Computed values

Compound	Space group	Method	Remark	Hole mass (harmonic mean over directions) [m_e]
Ge2ZrTiO6	Amm2	r²SCAN+rVV10	doubtful	0.684